{"compound": "InGaZnO4 (amorphous, low density, 4.75 g/cm³)", "system": "O atom (of a hydroxyl; neighbours Ga at 2.05 Å (which has 5 O), Zn at 2.15 Å (4 O), In at 2.33 Å (5 O); H at 0.972 Å; 0.97 Å from the defect) at interstitial H (charge +1; as a hydroxyl; nearest metals Ga at 2.4 Å, Zn at 2.6 Å, In at 2.7 Å, Ga at 3.2 Å and Zn at 3.3 Å), 1 eV broadening, energy scale calibrated to ZnO's measured peak", "method": "LAK with a full core hole on r²SCAN geometries", "remark": "such values missed their lab check; a learned potential made the glass; includes a lasting rearrangement of the glass", "O K-edge absorption threshold (taken at a cross-section of 0.25 Mb) [eV]": 533.47, "centre of gravity of the oxygen K-edge X-ray absorption spectrum over 528–548 eV [eV]": 539.02, "O K-edge XANES peak energy (peak 1 of 2) [eV]": 536.2, "absorption peak position E_peak at the O K edge (peak 2 of 2) [eV]": 539.2}